Simulation summary

Crystal  Symmetry  System  Theory  Remark  Result
iPrOH adsorbed on hydroxylated wurtzite ZnO(10-10), with 3.0 terminal OH, 3.0 bridging OH and 3.0 H2O per nm²  -  molecular adsorption, coverage 0.75 nm⁻²  r²SCAN+rVV10  not checked against measurements  adsorbate binding energy Eb (more negative = stronger binding) -0.86 eV
Cu  Fm-3m  Fe_Cu defect  DFT (r2SCAN)  not checked against measurements  E_sol(Fe) vs. bulk Fe 0.71 eV
HF-facilitated splitting of the Si–N linkage of Si(NH2)3-NHSiH3 (a molecular model of silicon nitride) by water in aqueous media  -  associative pathway, 3 additional explicit waters, etchant concentration 1 mol/L  r²SCAN-D4/SMD//B3LYP-D4  this method missed its lab check  ΔG of the reactant complex vs. separated reactants (25 °C) -11.5 kJ/mol; relative Gibbs energy of TS1 (Si-O formation, 25 °C, separated reactants taken as zero) 20.5 kJ/mol; Gibbs free energy of the first intermediate (adduct) relative to the separated reactants at 25 °C 13.4 kJ/mol; ΔG(separated reactants → adduct Int2) at 25 °C -12.2 kJ/mol; ΔG(TS3, H transfer) vs. separated reactants at 25 °C -0.6 kJ/mol; Int3 adduct free energy vs. free reactants (25 °C) -32.7 kJ/mol
CO on Mo(321)  -  -  r²SCAN+rVV10//rev-vdW-DF2  the same calculation in rev-vdW-DF2 missed its lab check on binding energies  harmonic Gibbs free energy of adsorption at 10 Pa and 200 °C -1.27 eV; harmonic Gibbs free energy of adsorption at 10 Pa and 300 °C -1.03 eV; harmonic Gibbs free energy of adsorption at 10 Pa and 400 °C -0.79 eV
gaseous NbMe3  -  name: trimethylniobium  B2GP-PLYP-D3(BJ)//ωB97X-D3(BJ)  the singlet is spin-contaminated, so the true gap may differ much  E(singlet) − E(triplet) 0.18 eV
amorphous In-Zn mixed oxide with a molar In-to-Zn ratio of 1:1  -  In atom (with a share of the trapped electrons; neighbours O at 2.15, 2.19 and 2.26 Å; nearest metal In at 2.97 Å; 1.96 Å from the defect) at an O vacancy (charge 0; the missing O was bonded to 3 In and 1 Zn; nearest metals In at 2.0 Å, In at 2.4 Å, Zn at 2.6 Å, In at 2.8 Å and Zn at 3.4 Å)  DFT (r2SCAN)  not checked against measurements; a learned potential made the glass; with the core hole its sign may differ  initial-state In 1s core-level shift (CLS) from the mean In binding energy in the defect-free film 0.54 eV; initial-state indium 1s core-electron binding energy minus that of the same atom without the defect 0.02 eV
β-Si3N4  -  P_N defect, charge -1, spin 1/2, on the N site with 3 Si at a mean 1.74 Å, about C1 symmetry, nucleus: Si with 3 N at 1.75 to 1.76 Å, 1 P at 2.18 Å and 1 Si at 2.45 Å, with the most spin  PBEsol on HSE06 geometries  this charge is never the stable one; the isotropic part lacks core polarization  isotropic ²⁹Si hyperfine parameter A_iso -251 MHz; silicon-29 dipolar hyperfine coupling constant (A∥ − A_iso)/2 -31.3 MHz
Ni(iPr-dad)2 adsorbed on Al/Ni-terminated NiAl(110) precovered with 12.2 Al per nm²  -  1.64 nm² cell, iPr-dad: 1,4-diisopropyl-1,4-diazabutadiene  rev-vdW-DF2  this method missed its lab check on clean surfaces; it binds differently on the clean surface  coverage-induced change in adsorption energy from the clean surface (positive if weaker) -0.02 eV
reaction Ru(tmm)(CO)3* → Ru(CO)3* + tmm* on Ru(0001) precovered with 3.8 NH per nm²  -  1.59 nm² cell, tmm: trimethylenemethane  harmonic transition-state theory on rev-vdW-DF2  this method missed its lab check on clean surfaces' barriers; the barrier may be too high, as the path starts above the reactants' lowest state; DFT didn't follow the whole path; may be too fast, as any rise to the separated fragments isn't counted  log10 of the reactive sticking coefficient at 300 °C, neglecting site blocking by the layer 0.0
amorphous In-Ga mixed oxide with a molar In-to-Ga ratio of 1:2  -  O atom (bonded to 1 In and 2 Ga at 1.85 to 2.08 Å), pristine, quenched model 2  HSE06 on r²SCAN geometries  such values missed their lab check; a learned potential made the glass  C_Q (e²qQ/h) of ¹⁷O 5.44 MHz
Al_W substitutional defect in amorphous Ni55W45  -  average over sites  DFT (r2SCAN)  not checked against measurements; a learned potential made the glass; only 1 site gave a value  substitutional formation energy referenced to bulk Al and bulk W -0.61 eV
MoP  P-6m2  freestanding [2-1-10]-oriented nanowire, 1.58 nm in diameter,, modeled as a periodic Mo22P22 cell of 44 atoms  RPBE on rescaled r²SCAN geometries  this method missed its lab check on elements' work functions  Φ 4.36 eV
tetragonal (P42/nmc) ZrO2 with Ca on 3.12% of the cation sites and compensating vacancies on 1.56% of the O sites  -  stress-free, one quasi-random Zr31CaO63 cell  DFT (PBEsol)  not checked against measurements  shortest axis of the pseudocubic unit cell 5.078 Å; intermediate pseudo-cubic cell parameter 5.078 Å; length of the longest pseudocubic cell edge 5.169 Å
P21/c monoclinic phase of HfO2 with Ti dopants occupying 6.25% of cation sites  -  lattice-matched to the polar phase's (111) plane under 0% biaxial strain, own minimum-energy orientation, cation disorder from a single Hf30Ti2O64 SQS  HSE06 on r²SCAN+rVV10 geometries  not checked against measurements; the monoclinic phase is strongly distorted  ΔE_HOMO relative to the polar Pca2_1 film, aligned at the anions -0.15 eV; lowest unoccupied level relative to that of the polar Pca21 film, aligned at the anions 0.14 eV
amorphous InGaZnO4  -  In atom (bonded to 6 O; 3.07 Å from the defect) at interstitial H (charge -1; as H on metal; nearest metals Ga at 1.6 Å, In at 2.5 Å, In at 2.8 Å, In at 3.1 Å and Ga at 3.2 Å)  HSE06 on r²SCAN geometries  such values missed their lab check, which had only other elements; a learned potential made the glass; usually not the lowest form at this charge  quadrupole coupling constant C_Q of ¹¹⁵In 194 MHz
Y11Ni4In9  Cmmm  r2SCAN-relaxed structure, c < a < b  LAK + Boltzmann transport with a constant mean free path  the same calculation in r2SCAN missed its lab check; the mean Hall coefficient's sign depends on the scattering that is assumed; so anisotropic that a polycrystal's value can lie far from the mean  295 K ordinary Hall coeff. (low field, B along a, − for electrons, + for holes) -6.15 ×10⁻¹⁰ m³/C; normal Hall coefficient at 295 K (low field along b, negative for n-type conduction) -3.99 ×10⁻¹⁰ m³/C; initial slope dρ_H/dB of the ordinary Hall resistivity at 295 K for B ∥ c (negative if electron-like) 19.9 ×10⁻¹⁰ m³/C; ordinary Hall effect (OHE) coefficient averaged over orientations at 295 K (weak field, negative for electrons) 3.27 ×10⁻¹⁰ m³/C
pristine MgO(100)  -  etch step *MgF + HF(g) → *MgF-F + H (on 1 O) (HF splitting its H-F bond; once the site has reacted with 1 HF), 1.41 nm² surface cell  r²SCAN+rVV10  not checked against measurements  binding energy of the reactant to the surface (negative if bound) -1.33 eV
polar orthorhombic (Pca21) Hf0.5Zr0.5O2 with La on 6.25% of the cation sites and compensating vacancies on 1.56% of the O sites  -  (111) film at -2% biaxial strain, one quasi-random Hf15Zr15La2O63 cell  DFT (LDA)  not checked against measurements  lattice parameter a 5.176 Å; cell length b 4.990 Å; c-axis lattice parameter 5.040 Å
Si(100)-(2×1) passivated with one H per dimer atom (two per dimer)  -  etch step (*Ge)2(*GeH)SiF + HF(g) + H2O(g) → (*Ge)(*GeH)SiF2 + *GeH + H2O(g) (HF breaking the Si-Ge back bond, with H2O as the proton's relay; Ge in place of three of the site's Si neighbours), 1.18 nm² surface cell  r²SCAN+rVV10  not checked against measurements  ΔEco-ads of the two molecules prior to reaction (negative means binding) -0.90 eV; energy of reaction between the separated reactants and the separated products -0.76 eV; reaction energy with products still adsorbed, relative to the separated reactants -1.11 eV; E_des(product) 0.34 eV
gaseous GeMe2(OH)2  -  name: dihydroxydimethylgermane  ωB97M-V//ωB97X-D3(BJ)  -  energy change on structural relaxation of the cation after vertical ionization -0.85 eV
gaseous SiMe2(OiPr)⁻  -  singlet, anion of: isopropoxodimethylsilicon  ωB97X-D3(BJ)  -  zero-point vibrational energy 4.642 eV
gas-phase DEA reaction RuOBr + e⁻ → RuBr + O⁻  -  -  B2GP-PLYP-D3(BJ)//ωB97X-D3(BJ)  not checked against measurements; a ground state's spin is unsure  thermodynamic threshold (T = 0 K) 3.44 eV
the gas-phase ion-pair formation e⁻ + WClBr3 → WClBr2⁺ + Br⁻ + e⁻  -  -  ωB97M-V//ωB97X-D3(BJ)  not checked against measurements; a ground state's spin is unsure  thermodynamic threshold (T = 0 K) 8.05 eV
gaseous ZnMe(SiH3)  -  name: methyl(silyl)zinc  r²SCAN-D4//ωB97X-D3(BJ)  not checked against measurements; the ion is at best metastable  electron affinity E(optimized neutral) − E(optimized anion) 0.05 eV; vertical electron detachment energy of the anion 0.68 eV
α-cristobalite SiO2(101) slab bearing 4.9 single silanols (≡Si-OH) per square nanometer of surface  -  band of the Si-O stretch of OH bonded to Si (mixed with the motion of the slab's own bonds; the higher in wavenumber of 2 such; one mode per cell) at the reacting site after the step O-H* + SiMe2(NMe2)2 → O-SiMe2(NMe2)* + HNMe2, cell area 1.6 nm²  rev-vdW-DF2  the product may have lower forms  d_avg of the bonds involved in the stretching mode 1.629 Å
4H-SiC  -  Ga_C defect, 4H, C(h) site, charge state +1, 2 unpaired electrons  DFT (r2SCAN)  -  shortest Ga–Si interatomic distance 2.16 Å; Ga–Si stretching force constant for the nearest Si atom 16.6 eV/Å²; Ga–Si distance (2nd to 4th nearest Si atoms) 2.22 Å; bond-stretching force constant between gallium and each of its 2nd to 4th closest silicon atoms 10.3 eV/Å²
Cl-loss channel forming GeCl2Br⁻ in DEA to gaseous GeCl3Br  -  -  B2GP-PLYP-D3(BJ)//ωB97X-D3(BJ)  not checked against measurements  thermodynamic threshold (T = 0 K) -0.09 eV
the reaction Ti(CH3)CpCl2* → TiCpCl2* + CH3* on Al-terminated γ-TiAl(110)  -  -  harmonic transition-state theory on RPBE//rev-vdW-DF2  the barrier may be far too high, as the path may not begin at the reactant's lowest pose; DFT didn't follow the whole path  log10(kf/s⁻¹) at 200 °C 8.1; log10(kf/s⁻¹) at 300 °C 8.9; log10(kf/s⁻¹) at 400 °C 9.5
gas-phase DEA reaction HNC + e⁻ → NH + C⁻  -  parent molecule: hydrogen isocyanide  r²SCAN-D4//ωB97X-D3(BJ)  not checked against measurements  thermodynamic threshold (T = 0 K) 7.36 eV
gaseous BiH2(NiPr2)  -  -  PBE0-D3(BJ)  -  molecular dipole 0.79 D; orbital energy of the HOMO -5.84 eV; theoretical HOMO–LUMO gap 5.29 eV; E_ZPVE 543.0 kJ/mol; S°(298 K) 456 J/(mol K); harmonic ν̃ of the most intense IR band 1745 cm-1
HF2⁻-induced splitting of Ga(OH)2(H2O)-PH2 (GaP model cluster) at its Ga–P bond under aqueous conditions  -  3 additional explicit waters, etchant concentration 1 mol/L, via initial coordination of the entering group to the metal  LC-ωPBE-D3(BJ)/SMD//B3LYP-D4  this method missed its lab check; the change with temperature is unreliable; the metal has fewer neighbors than in many solids, so may react far more easily than its film; the metal may hold too few waters; ωB97M-V's barriers on metals are below measured ones  lg(k/s⁻¹) per bond from Eyring theory at 80 °C and c(etchant) = 1 mol/L 3.8
amorphous Ga-Zn mixed oxide with a molar Ga-to-Zn ratio of 1:5  -  O atom (bonded to 1 Ga and 3 Zn; to 1 Ga and 2 Zn without the defect; 3.61 Å from the defect) at an O vacancy (charge +2; the missing O was bonded to 1 Ga and 3 Zn; nearest metals Zn at 2.3 Å, Zn at 2.4 Å, Ga at 2.7 Å, Zn at 2.7 Å and Zn at 3.2 Å)  HSE06 on r²SCAN geometries  such values missed their lab check; a learned potential made the glass; the sign means little, as η is near 1  C_Q (e²qQ/h) of ¹⁷O -3.47 MHz